Simulation summary

Q: What does r2SCAN+rVV10 give for AsBPRb₃ [Cc]?
A: The DOS effective mass md* of the conduction band is 0.65 m0, the effective density of states at the conduction band edge at 300 K is 1.3e+19 cm^-3, the CB1–CB2 separation is 0.40 eV, the effective mass of a hole (m*h) is 2.5 m0, the effective hole mass for density of states calculations is 3.7 m0 and the effective density of states at the valence band edge at 300 K is 1.8e+20 cm^-3.

Task: estimate the r2SCAN+rVV10 result for Al₂CsHgI₈ [P3̄].
Answer: DOS effective mass md* of the conduction band 3.5 m0, effective density of states at the conduction band edge at 300 K 1.6e+20 cm^-3, energy offset of the next same-spin conduction band 2.40 eV, effective mass of a hole (m*h) 3.2 m0, effective hole mass for density of states calculations 6.3 m0 and effective density of states at the valence band edge at 300 K 4e+20 cm^-3

Task: estimate the r2SCAN+rVV10 result for Cs₂Li₂SeTe [P4mm].
Answer: DOS effective mass md* of the conduction band 1.6 m0, effective density of states at the conduction band edge at 300 K 5.2e+19 cm^-3, CB1–CB2 separation 0.35 eV, effective mass of a hole (m*h) 1.2 m0, effective hole mass for density of states calculations 2.2 m0 and effective density of states at the valence band edge at 300 K 8.1e+19 cm^-3

Task: estimate the r2SCAN+rVV10 result for Sr3BiP [Pnma].
Answer: DOS effective mass md* of the conduction band 0.16 m0, effective density of states at the conduction band edge at 300 K 1.6e+18 cm^-3, CB1–CB2 separation 0.44 eV, effective mass of a hole (m*h) 1.0 m0, effective hole mass for density of states calculations 1.1 m0 and effective density of states at the valence band edge at 300 K 2.7e+19 cm^-3

Task: estimate the r2SCAN meta-GGA result for ILaNiO₆ [P312].
Answer: DOS effective mass md* of the conduction band 0.93 m0, effective density of states at the conduction band edge at 300 K 2.2e+19 cm^-3, energy offset of the next same-spin conduction band 0.35 eV, effective mass of a hole (m*h) 11 m0, effective hole mass for density of states calculations 10 m0 and effective density of states at the valence band edge at 300 K 8.3e+20 cm^-3

Q: What does r2SCAN meta-GGA give for Ca₂LiP₃Zn₂ [P6₃/mmc]?
A: The DOS effective mass md* of the conduction band is 0.61 m0, the effective density of states at the conduction band edge at 300 K is 1.2e+19 cm^-3, the CB1–CB2 separation is 0.00 eV, the effective mass of a hole (m*h) is 0.47 m0, the effective hole mass for density of states calculations is 0.74 m0 and the effective density of states at the valence band edge at 300 K is 1.6e+19 cm^-3.

Task: estimate the r2SCAN meta-GGA result for Dy₃GaNiS₇ [P6₃].
Answer: DOS effective mass md* of the conduction band 6.3 m0, effective density of states at the conduction band edge at 300 K 4e+20 cm^-3, energy offset of the next same-spin conduction band 0.00 eV, effective mass of a hole (m*h) 2.3 m0, effective hole mass for density of states calculations 6.1 m0 and effective density of states at the valence band edge at 300 K 3.8e+20 cm^-3

Task: estimate the r2SCAN meta-GGA result for O₁₂Rb₂SiTe₃ [R3̄m].
Answer: DOS effective mass md* of the conduction band 0.33 m0, effective density of states at the conduction band edge at 300 K 4.8e+18 cm^-3, CB1–CB2 separation 3.74 eV, effective mass of a hole (m*h) 4.6 m0, effective hole mass for density of states calculations 9.0 m0 and effective density of states at the valence band edge at 300 K 6.8e+20 cm^-3

Task: estimate the r2SCAN+U result for Ca₂FeO₆V [P2₁/c].
Answer: DOS effective mass md* of the conduction band 3.3 m0, effective density of states at the conduction band edge at 300 K 1.5e+20 cm^-3, energy offset of the next same-spin conduction band 0.00 eV, effective mass of a hole (m*h) 3.4 m0, effective hole mass for density of states calculations 2.8 m0 and effective density of states at the valence band edge at 300 K 1.2e+20 cm^-3

Task: estimate the r2SCAN+U result for Co₂P₂O₇·2H₂O [P2₁/c].
Answer: DOS effective mass md* of the conduction band 22 m0, effective density of states at the conduction band edge at 300 K 2.6e+21 cm^-3, energy offset of the next same-spin conduction band 0.00 eV, effective hole mass for density of states calculations 17 m0, effective density of states at the valence band edge at 300 K 1.7e+21 cm^-3 and E(VB) − E(VB−1) in the spin channel of the valence-band maximum 0.00 eV

Q: What does r2SCAN+rVV10 give for C22H36CdN6O10S4 [P-1]?
A: The DOS effective mass md* of the conduction band is 4.2 m0, the effective density of states at the conduction band edge at 300 K is 2.2e+20 cm^-3, the CB1–CB2 separation is 0.11 eV, the effective mass of a hole (m*h) is 8.2 m0, the effective hole mass for density of states calculations is 6.5 m0 and the effective density of states at the valence band edge at 300 K is 4.2e+20 cm^-3.

Q: What does r2SCAN+U+rVV10 give for Br₆MnSn₂ [C2/m]?
A: The DOS effective mass md* of the conduction band is 0.76 m0, the effective density of states at the conduction band edge at 300 K is 1.7e+19 cm^-3, the energy offset of the next same-spin conduction band is 0.33 eV, the effective mass of a hole (m*h) is 1.9 m0, the effective hole mass for density of states calculations is 3.3 m0 and the effective density of states at the valence band edge at 300 K is 1.5e+20 cm^-3.

Task: estimate the r2SCAN meta-GGA result for Ba₄Hf₅O₁₅Sr [R3̄m].
Answer: DOS effective mass md* of the conduction band 1.3 m0, effective density of states at the conduction band edge at 300 K 3.7e+19 cm^-3, CB1–CB2 separation 0.00 eV, effective mass of a hole (m*h) 2.2 m0, effective hole mass for density of states calculations 6.3 m0 and effective density of states at the valence band edge at 300 K 4e+20 cm^-3

Task: estimate the r2SCAN+rVV10 result for C₈H₁₂N₂O₆ [P2₁].
Answer: DOS effective mass md* of the conduction band 4.2 m0, effective density of states at the conduction band edge at 300 K 2.1e+20 cm^-3, CB1–CB2 separation 0.23 eV, effective mass of a hole (m*h) 25 m0, effective hole mass for density of states calculations 14 m0 and effective density of states at the valence band edge at 300 K 1.3e+21 cm^-3

Q: What does r2SCAN meta-GGA give for AcCs₂O₆Pu [Fm3̄m]?
A: The DOS effective mass md* of the conduction band is 25 m0, the effective density of states at the conduction band edge at 300 K is 3e+21 cm^-3, the energy offset of the next same-spin conduction band is 0.00 eV, the effective mass of a hole (m*h) is 1.4 m0, the effective hole mass for density of states calculations is 2.9 m0 and the effective density of states at the valence band edge at 300 K is 1.2e+20 cm^-3.

Task: estimate the r2SCAN meta-GGA result for AcWO4Br [C2/m].
Answer: DOS effective mass md* of the conduction band 1.8 m0, effective density of states at the conduction band edge at 300 K 6.1e+19 cm^-3, CB1–CB2 separation 0.19 eV, effective mass of a hole (m*h) 1.5 m0, effective hole mass for density of states calculations 9.2 m0 and effective density of states at the valence band edge at 300 K 7.1e+20 cm^-3

Q: What does r2SCAN+rVV10 give for Cl₆GeMgRb₂ [Fm3̄m]?
A: The DOS effective mass md* of the conduction band is 1.2 m0, the effective density of states at the conduction band edge at 300 K is 3.1e+19 cm^-3, the CB1–CB2 separation is 1.37 eV, the effective mass of a hole (m*h) is 1.5 m0, the effective hole mass for density of states calculations is 7.2 m0 and the effective density of states at the valence band edge at 300 K is 4.8e+20 cm^-3.

Q: What does r2SCAN+U+rVV10 give for H₁₀MnN₄O₈S₂ [P1̄]?
A: The DOS effective mass md* of the conduction band is 0.89 m0, the effective density of states at the conduction band edge at 300 K is 2.1e+19 cm^-3, the energy offset of the next same-spin conduction band is 0.24 eV, the effective mass of a hole (m*h) is 13 m0, the effective hole mass for density of states calculations is 7.8 m0 and the effective density of states at the valence band edge at 300 K is 5.4e+20 cm^-3.

Task: estimate the r2SCAN meta-GGA result for KNa2NiO2 [P21/c].
Answer: DOS effective mass md* of the conduction band 24 m0, effective density of states at the conduction band edge at 300 K 3e+21 cm^-3, energy offset of the next same-spin conduction band 0.00 eV, effective mass of a hole (m*h) 18 m0, effective hole mass for density of states calculations 12 m0 and effective density of states at the valence band edge at 300 K 1e+21 cm^-3

Q: What does r2SCAN meta-GGA give for InO₈TaTe₂ [Pca2₁]?
A: The DOS effective mass md* of the conduction band is 0.86 m0, the effective density of states at the conduction band edge at 300 K is 2e+19 cm^-3, the CB1–CB2 separation is 0.14 eV, the effective mass of a hole (m*h) is 2.2 m0, the effective hole mass for density of states calculations is 2.9 m0 and the effective density of states at the valence band edge at 300 K is 1.2e+20 cm^-3.

Q: What does r2SCAN meta-GGA give for Na3DyBi2S6 [C2/m]?
A: The DOS effective mass md* of the conduction band is 1.5 m0, the effective density of states at the conduction band edge at 300 K is 4.5e+19 cm^-3, the CB1–CB2 separation is 0.79 eV, the effective mass of a hole (m*h) is 0.68 m0, the effective hole mass for density of states calculations is 1.2 m0 and the effective density of states at the valence band edge at 300 K is 3.4e+19 cm^-3.

Q: What does r2SCAN+U give for F₆LiMnSc [P3̄1c]?
A: The DOS effective mass md* of the conduction band is 18 m0, the effective density of states at the conduction band edge at 300 K is 1.9e+21 cm^-3, the energy offset of the next same-spin conduction band is 0.01 eV, the effective hole mass for density of states calculations is 32 m0, the effective density of states at the valence band edge at 300 K is 4.5e+21 cm^-3 and the E(VB) − E(VB−1) in the spin channel of the valence-band maximum is 0.00 eV.

Q: What does r2SCAN meta-GGA give for F₃Na₃O₃W [R3]?
A: The DOS effective mass md* of the conduction band is 3.2 m0, the effective density of states at the conduction band edge at 300 K is 1.4e+20 cm^-3, the CB1–CB2 separation is 0.47 eV, the effective mass of a hole (m*h) is 14 m0, the effective hole mass for density of states calculations is 26 m0 and the effective density of states at the valence band edge at 300 K is 3.4e+21 cm^-3.

Q: What does r2SCAN+rVV10 give for Br₆LuNaRb₂ [Fm3̄m]?
A: The DOS effective mass md* of the conduction band is 0.38 m0, the effective density of states at the conduction band edge at 300 K is 5.9e+18 cm^-3, the CB1–CB2 separation is 0.08 eV, the effective mass of a hole (m*h) is 1.7 m0, the effective hole mass for density of states calculations is 6.8 m0 and the effective density of states at the valence band edge at 300 K is 4.5e+20 cm^-3.